DFT results

Within HSE06 hybrid DFT, Cd4SeTe3 in Cm (Cm order with 46% unlike pairs) is found to have a theoretical electronic band gap of 1.48 eV.

2H-tungsten diselenide was studied in PBE+D3(BJ), where its electron effective mass equals 0.45 m_0.

monoclinic yttrium niobate (YNbO4) in P2_1, No. 4 (-3% isotropic strain within the (001) plane) was studied in r2SCAN meta-GGA, where its lattice strain perpendicular to the (001) planes equals 2.688 %.

orthorhombic molybdenum diphosphide (MoP2) in Cmc2_1, No. 36 was studied in DFT-LDA, where its volume per atom equals 14.3 A^3/atom.

trigonal AuInTe2 in P3m1, No. 156 was studied in DFT (PBEsol), where its density equals 7.191 g/cc, its ⟨dNN⟩ equals 2.744 Å, its unit-cell edge length a equals 4.538 Å, its lattice constant c equals 7.342 Å and its In-site bond length averaged over the 4 nearest neighbours equals 2.863 Å.

Within DFT-LDA, Au3AgSb in P2/m is found to have a formation enthalpy of 0.12 eV/atom.

Within DFT (PBEsol), rhombohedral magnesium germanium nitride (MgGeN2) in R-3m, No. 166 (-1% isotropic strain within the (0001) plane) (remark: without LO-TO splitting) is found to have a highest phonon wavenumber at q = 0 (without LO–TO splitting) of 685 cm⁻¹.

tetragonal Pb2ZrSnO6 in P4/mmm, No. 123 (in the Pb2TiSnO6 lattice) was studied in DFT (PBE), where its directionally averaged hole effective mass (harmonic mean) equals 0.476 m_0.